When C$_{15}$H$_{15}$NO$_{2}$ in P$\bar{1}$, triclinic is calculated with r2SCAN+rVV10, the average Bader charge of C is 0.14 e, the average Bader charge of H is 0.11 e, the average Bader charge of O is -1.23 e and the average Bader charge of N is -1.37 e.